DFT results

Task: estimate the EDIP (force field) result for moissanite-6H (SiC).
Answer: relative energy E_rel (reference: P3m1 structure) 0.00 meV atom⁻¹

Q: What does r²SCAN give for Zn2SSe (P-4m2)?
A: The relative energy E_rel (reference: P3m1 structure) is -4.04 meV atom⁻¹.